1. Mn2NbHf(110) slab (space group P4/mmm), film thickness 8.7 Å: MVS density of states within about 0.2 eV of the Fermi level 0.743 states/eV per atom, spin polarisation near the Fermi level -27.57 %, largest spin moment on one atom 3.001 μB